First-principles data

At the optB86b-vdW level, BiSbTe3 [R3m] shows a calculated bandgap of 0.26 eV.

According to PET-MAD-S 1.6 (machine-learned potential), an iodine dopant on a sulfur site in Pb3S2Se [I4/mmm] (1 in 10) has a ΔE_sub of 0.51 eV.